First-principles data

| formula | symmetry | theory | formation energy [eV per atom] |
|---|---|---|---|
| CdAlInS4 | I-4, No. 82 | PET-OMat-S (machine-learned potential) | -0.71 |
| Mg2TeO5 | Cmcm, No. 63 | GAM | -1.66 |
| Ag3CeBi2 | P-3m1 | HSE06 hybrid DFT | -0.51 |
| CaIn2Se4 | Fd-3m, No. 227 | r2SCAN+D3(BJ)-ATM | -1.07 |